Calculated properties

crystal & space group & case & method & remark & result \\
\hline
SSe₃Zn₄ & P-43m, cubic & N-on-Se substitution, in the growth that favours it most & r²SCAN with HSE06 band edges & - & formation energy at the VBM for charge state +1 3.29 eV; formation energy at the VBM for charge state 0 2.81 eV; formation energy at the VBM for charge state -1 2.93 eV \\
HgMg₃S₄ & P-43m, cubic & Li-on-Hg substitution, in the growth that favours it most & r²SCAN with HSE06 band edges & - & formation energy at the VBM for charge state +1 0.96 eV; formation energy at the VBM for charge state 0 1.13 eV; formation energy at the VBM for charge state -1 2.00 eV \\
β-silicon nitride & - & interstitial Al, in the growth that favours it most & r²SCAN with HSE06 band edges & further charges may be stable & formation energy at the VBM for charge state +3 -0.76 eV; formation energy at the VBM for charge state +2 0.82 eV \\
CaO₆TeTi & P312, trigonal & F-on-O substitution, in the growth that favours it most & r²SCAN with HSE06 band edges & - & formation energy at the VBM for charge state +1 -1.82 eV; formation energy at the VBM for charge state -1 4.95 eV \\